Simulation summary

formula; system; functional; result
water-solvated [Cu(C₄H₂O₄)(H₂O)₃] complex; "square pyramidal, doublet, ligand bound by 2 carboxyl O; ligand, in any protonation state: maleate"; ωB97M-V/SMD//B3LYP-D4 with no outer waters; "WBI(Cu–O_carboxyl) 0.25; lowest Cu–OH2 Wiberg bond index 0.07; maximum copper–water bond order (Wiberg) 0.15"
aqueous [Cu(C6H5O7)(OH)(H2O)]²⁻; "distorted square pyramidal, doublet, ligand bound by 1 alcohol OH and 2 carboxyl O, protonated at coordinated alcohol O; ligand, in any protonation state: citrate"; ωB97M-V/SMD//B3LYP-D4 with no outer waters; "WBI(Cu–O_carboxyl) 0.20; Wiberg bond order from Cu to the ligand's alcohol OH 0.06; Cu–hydroxido Wiberg BO 0.32; WBI(Cu–OH₂) 0.14"
water-solvated [Cu(C₂H₃O₂)₂(H₂O)₃] complex; "square pyramidal, doublet, ligand bound by 2 carboxyl O; ligand, in any protonation state: acetate"; ωB97M-V/SMD//B3LYP-D4 with no outer waters; "WBI(Cu–O_carboxyl) 0.23; lowest Cu–OH2 Wiberg bond index 0.06; maximum copper–water bond order (Wiberg) 0.18"
aqueous [Cu(C4H5O6)(H2O)5]⁺; "octahedral, doublet, ligand bound by 1 carboxyl O, protonated at alcohol O ×2 and carboxyl O; ligand, in any protonation state: L-tartrate"; ωB97M-V/SMD//B3LYP-D4 with no outer waters; "WBI(Cu–O_carboxyl) 0.23; lowest Cu–OH2 Wiberg bond index 0.07; maximum copper–water bond order (Wiberg) 0.18"